* Ta3W3C2N4 [P3m1], O-for-N substitution (O_{N}) (site 3 of 4), on 1 of 16 sublattice sites: r2SCAN ΔE_sub 0.12 eV
* ZrMo2Ga4 [I4/mmm]: r²SCAN-L mean atomic volume 16.2 Å³ per atom
* iron(II) niobate (FeNb2O6) [C2/m], (001) surface plane, 11.9 Å slab: HSE06 average distance from each atom to its closest neighbor 1.849 Å, slab thickness between the outermost nuclei 11.81 Å, shortest nearest-neighbor distance 1.765 Å
* Fe4Al3Si [P4/mmm], In-for-Al substitution (In_{Al}) (14-fold site), on 1 of 12 sublattice sites: r2SCAN density of states N(E) averaged over approximately EF ± 0.4 eV 0.778 states/eV per atom, spin polarization near EF -37.84 %, net magnetic moment of the simulation cell (spin only) 7.434 Bohr magnetons, maximum local spin moment 1.200 Bohr magnetons
* IrCo2Ni, (11-20) slab, t ≈ 8 Å, outermost Co atoms replaced with Ru: PBEsol work function φ 4.82 eV
* Y5Cu4Ga [P4/mmm], (110) surface, 4.9 Å film: r2SCAN γ_surf 1.15 J/m^2
* Cs2RbK2CuSb2 [R-3m], neutral Rb vacancy (V_{Rb}), 32-atom supercell, referenced to the pure elements: vdW-DF2 (remark: doubtful: it includes the strain energy of another functional's geometry) formation energy E_f 0.67 eV
* Zr3NO [R-3]: MACE-MPA-0 (machine-learned potential) ΔHf -1.79 eV per atom